VHfCN (P4/mmm) by r2SCAN -> density of states within about 0.2 eV of the Fermi level 0.402 states/eV per atom, mean Fermi velocity 4.311 10⁵ m/s, spin polarisation near the Fermi level 59.79 %
ordered Sn₀.₅Ge₀.₅ (P6₃/mmc), P = 6 GPa by PBE -> theoretical band gap 0.00 eV
VNb₂TaC₄ (R3m), uniaxial strain ∥ [0001]: +1.5% by MACE-MPA-0 (machine-learned potential) -> energy relative to the unstrained cell 2.838 meV/atom, uniaxial stress, positive in tension 5.611 GPa
MoWO₅ (Amm2) by PBEsol -> density of states within about 0.4 eV of the Fermi level 0.319 states/eV per atom
ordered Ba₀.₅Sr₀.₅TiO₃ (I4mm), uniaxial strain ∥ [100]: +1% by PET-OMAD-S+D3(BJ) (machine-learned potential) -> volume 12.0 Å³/atom
GaAlNAs (Cm), Cm order with 58% unlike pairs by TPSS -> theoretical band gap 0.00 eV
strontium magnesium tungstate (Sr₂MgWO₆) (P4/mcc) by PBEsol -> formation energy -2.77 eV/atom
Ce₂TiO₆ (P-3m1), constrained to the Ce₂ZrO₆ lattice by PBEsol -> theoretical smallest direct gap 1.083 eV
ordered Ga₀.₅Al₀.₅N (P3m1), P3m1 ordering, 50% unlike pairs by LDA (remark: doubtful: it includes the strain energy of another functional's geometry) -> energy relative to the P3m1 order with 33% unlike pairs 0.292 meV/atom
Ru₂HgSi (P4/mmm), under uniaxial strain of +2.4% in the [110] direction, other dimensions fixed by PBEsol -> density of states within about 0.2 eV of the Fermi level 1.101 states/eV per atom, mean Fermi velocity 3.041 10⁵ m/s, uniaxial stress, positive in tension 7.130 GPa
Co₂FeTl (Fm-3m) by PBEsol -> magnetic moment 1.30 μB/atom
ordered CuIn₀.₅Al₀.₅O₂ (P-3m1), biaxially strained by +2% in the (10-10) plane, cell otherwise fixed by PBEsol -> lowest optical phonon at the zone centre (negative if imaginary) 59.44 cm⁻¹
Ti2Ni2AlSb (R3m), +0.8% biaxial strain in the (0001) plane by PBEsol -> lattice constant a 4.099 Å, lattice constant c 19.94 Å, density 6.212 g/cm³, mean distance to the nearest neighbour 2.438 Å, shortest distance from Ti to its first shell of neighbours 2.351 Å, longest distance from Ti to its first shell of neighbours 2.951 Å
KInS₂ (R-3m), (0001) biaxial strain, ε = +1.5% by PBEsol -> lattice constant a 3.935 Å, lattice constant c 21.46 Å, density 3.773 g/cm³, mean distance to the nearest neighbour 2.789 Å, shortest distance from S to its first shell of neighbours 2.669 Å, longest distance from S to its first shell of neighbours 2.669 Å [measured: unstrained KInS2 (α-NaFeO2 type, R-3m): a = 3.875, c = 21.794 Å (298 K)]
Ta₂F (Fmmm) by PBEsol -> formation energy -0.81 eV/atom
ordered Zr₀.₅Ti₀.₅Ge (Pmma), (001) biaxial strain, ε = +1% by MACE-MPA-0 (machine-learned potential) (remark: doubtful) -> volume 18.0 Å³/atom